{"formula": "Si dangling bond (backed by two Si and one O) with added S near the interface of SiO2 on Si0.75Ge0.25(001) strained to Si", "case": "0.8 Å from interface 2 on the Si0.75Ge0.25 side", "xc": "HISS", "remark": "one site in one model; a metastable level in HSE06; a lower structure may be missing; the passivant also bonds to other atoms; the same calculation in HSE06 missed its lab check", "(+1/0) charge transition level above the VBM of Si0.75Ge0.25 [eV]": 0.61, "(0/-1) charge transition level above the VBM of Si0.75Ge0.25 [eV]": 0.57}